DFT results

formula & symmetry & system & method & volume per atom [Å3/atom] \\
\hline
Ga₃In₃P₂As₄ & P3m1 & +2.4% biaxial strain in the (11-20) plane & SG4 & 25.2 \\
In₃NP₂ & P3m1 & - & DFT-PBEsol & 21.9 \\